First-principles data

Within PBE, CsInSeTe (Fmmm) is found to have an average electron effective mass of 0.41 m₀.
delafossite copper tantalum nitride (R$\bar{3}$m) (under biaxial strain of -0.8% in the (10$\bar{1}$0) plane) was studied in PBE (remark: doubtful), where its average electron effective mass equals 0.39 m₀.
Within PBE, ScCu$_{2}$InO$_{4}$ (P2/m) (under biaxial strain of +0.5% in the (001) plane) is found to have an average electron effective mass of 0.66 m₀.
ordered Hf$_{0.25}$Zr$_{0.75}$Se$_{2}$ (P$\bar{4}$3m) was studied in TASK, where its average electron effective mass equals 0.56 m₀.
ordered W$_{0.5}$Mo$_{0.5}$O$_{3}$ (P4mm) was studied in rSCAN (remark: doubtful), where its average electron effective mass equals 0.24 m₀.
Within r2SCAN, Ge$_{7}$SeTe$_{6}$ (R3) is found to have an average electron effective mass of 0.20 m₀.
Within r2SCAN, Li$_{4}$WO$_{4}$ (I4/mmm) is found to have an average electron effective mass of 1.53 m₀.
Within LAK, ordered Sn$_{0.5}$Si$_{0.5}$O$_{2}$ (P$\bar{4}$2$_{1}$m) is found to have an average electron effective mass of 0.31 m₀.
GaAl2As3 (P3m1) was studied in LDA, where its average electron effective mass equals 0.12 m₀.
Within LDA, ordered Sn$_{0.5}$GeSi$_{1.5}$N$_{4}$ (C2/m) is found to have an average electron effective mass of 0.34 m₀.
Pb$_{2}$ZnSe$_{3}$ (P3m1) was studied in WC, where its average electron effective mass equals 0.43 m₀.
Within PBE, BaCa$_{2}$Ti$_{3}$O$_{9}$ (Cmmm) is found to have an average electron effective mass of 0.57 m₀.
Pb$_{2}$AlBiO$_{6}$ (Fm$\bar{3}$m) (under 8 GPa pressure) was studied in revPBE, where its average electron effective mass equals 0.23 m₀.
ordered Na$_{0.5}$Li$_{0.5}$GaSe$_{2}$ (C222$_{1}$) was studied in PBE, where its average electron effective mass equals 0.26 m₀.
double perovskite dicesium sodium yttrium hexachloride was studied in PBEsol, where its average electron effective mass equals 1.35 m₀.
BAlAsN (P3m1) was studied in LDA, where its average electron effective mass equals 0.27 m₀.